Si, Co at an interstitial site neighboring Al on a lattice site, trigonal C_3v center, charge q = 0 / RPBE at r2SCAN's lattice (remark: further local modes may be missing) / mean Al–Si distance over 4 neighbors of the defect Al atom in a 64-site cell 2.443 Å